CuIn2Sn2 [I4/mmm]; DFT-PBEsol; ΔHf: 0.04 eV atom⁻¹
Te [P3121]; PET-MAD-S 1.6 (machine-learned potential); bulk elastic modulus: 18 GPa [experiment: bulk modulus 23 GPa (298 K, isothermal)]
Ag3Pd3Sb2 [I-4m2]; MACE-MPA-0 (machine-learned potential); arithmetic mean of the Voigt and Reuss shear moduli: 20.80 GPa; Young's modulus (Voigt–Reuss–Hill average): 58.30 GPa; C11: 116.6 GPa; C12: 96.56 GPa; C13: 84.43 GPa; C33: 125.2 GPa
zinc-blende CdTe [F-43m], -1% biaxial strain in the (111) plane; DFT-PBE; lattice parameter a: 6.593 Å; density: 5.565 g cm⁻³; average nearest-neighbour interatomic distance: 2.852 Å; shortest center-to-vertex distance in the Cd coordination polyhedron: 2.852 Å; d_max from Cd to its first coordination shell: 2.863 Å; relative change in the (111) interplanar spacing: 0.768 % [experiment: unstrained CdTe (cubic, F-43m): density 5.86 g/cm³; unstrained CdTe (zincblende, F-43m): a = 6.481 Å (300 K)]
Mg2GeSiN4 [I-4], at 10 GPa; GW (G0W0 from PBE); computed minimum direct band gap: 4.912 eV
CrGaS2Br2, freestanding sheet; hybrid DFT (HSE06) (remark: doubtful); electron affinity: 5.07 eV
AgTl [P4/mmm]; DFT (r2SCAN) (remark: doubtful: it relaxed to a cell whose proportions differ from the given one's by over 8%); bulk elastic modulus: 48 GPa
MnCo7 [P4/mmm]; PET-OMat-S (machine-learned potential); atomic volume: 11.0 Å³ per atom
Cd2MnFeF10 [P21/c]; DFT (r2SCAN); largest single-site spin moment (m_max): 4.280 μB
Hf2ZrMoN4 [P3m1], +2% biaxial strain in the (0001) plane; DFT-PBEsol; atomic volume: 11.7 Å³ per atom
WCu5 [P6322], at 3 GPa; LAK; density of electronic states g(E) within roughly 0.4 eV on either side of the Fermi level: 0.574 states/eV per atom
15R-zinc(II) sulfide, +2.25% shear strain between [1-100] and [0001]; BLYP; computed minimum direct band gap: 1.927 eV [experiment: unstrained ZnS (zincblende, F-43m): band gap 3.7 eV (300 K)]
NaCl-type terbium monoarsenide, -0.75% biaxial strain in the (001) plane; SCAN (remark: doubtful: it includes the strain energy of another functional's geometry); E_strain: 6.144 meV/atom
GeZr4O10 [I4/mmm], at 8 GPa; DFT-PBEsol; atomic volume: 10.2 Å³ per atom
Cu6InSn [Pmm2]; DFT-PBE; atomic volume: 15.6 Å³ per atom
Sn2GeSeTe2 [P-3m1], +3.6% shear strain between [0001] and [1-100]; DFT-PBEsol; computed electronic band gap: 0.00 eV